Calculated properties

Crystal & Space group & System & Method & Remark & Result & experiment \\
\hline
Al2B6Sc & P6/mmm, No. 191 & neutral B vacancy defect, supercell size: 54 atoms & PBEsol & - & density of states within about 0.4 eV of the Fermi level 0.196 states/eV per atom & - \\
spinel Ga2O4Zn & Fd-3m, No. 227 & Au dopant on a Ga site, doped with 12.5% gold & r2SCAN & doubtful: two programs disagree under PBEsol & net spin moment of the cell 2 μB; largest spin moment on one atom 0.884 μB & - \\
AgCuPS4 & I-4 & neutral S-on-Ag antisite, 35-atom cell, from the pure elements & HSE06 & doubtful: it includes the strain energy of another functional's geometry & defect formation energy 1.27 eV & - \\
ClEuO3Ti & C2/m, No. 12 & (100) surface plane, slab thickness = 9.3 Å & PBEsol & - & net moment 1.00 μB/atom & - \\
InMgPt2 & I4/mmm, No. 139 & (100) surface plane, slab thickness = 10.4 Å & HSE06 & - & calculated band gap 0.00 eV & - \\
Co2Si3V & R3m, No. 160 & (11-20) surface plane, slab thickness = 7.5 Å & r2SCAN-L & - & density of states within about 0.2 eV of the Fermi level 0.655 states/eV per atom & - \\
PtS2 & Fd-3m, No. 227 & neutral S-on-Pt antisite defect, supercell size: 24 atoms & PBEsol & doubtful & calculated widest gap near the Fermi level 0.491 eV & undoped PtS2 (P-3m1): band gap = 0.95 eV \\
As4GaIn5P2 & P3m1, No. 156 & neutral As-on-P antisite defect (next to 4 In), supercell size: 36 atoms & HSE06 & - & calculated widest gap near the Fermi level 0.448 eV; calculated gap between filled and empty levels 0.448 eV & - \\